Formula; Symmetry; System; Theory; Remark; Result
ordered InAs0.5P0.5; No. 123; strained +1.5% in shear between [001] and [110]; HSE06; doubtful; mean Fermi speed 7.828 10⁵ m/s
AgCu; No. 123; under uniaxial strain of +1% in the [100] direction; AM05; doubtful; mean Fermi speed 11.73 10⁵ m/s
HfNb2Cu; No. 123; -; WC; doubtful; mean Fermi speed 2.749 10⁵ m/s
AsCu3; No. 221; -; r2SCAN; doubtful; mean Fermi speed 9.324 10⁵ m/s
InBi2; No. 191; under uniaxial strain of -0.8% in the [1-100] direction; LDA; doubtful; mean Fermi speed 10.18 10⁵ m/s
TiMoN2; No. 164; -; PBEsol; doubtful; mean Fermi speed 3.437 10⁵ m/s
CaIn2Sb; No. 123; -; AM05; doubtful; mean Fermi speed 7.631 10⁵ m/s
IrCo3; Pm-3m; on the lattice of IrPd3; LDA; -; "mean Fermi speed 2.487 10⁵ m/s; spin polarization near the Fermi level -57.62 %; maximum site-projected spin moment 1.838 μB"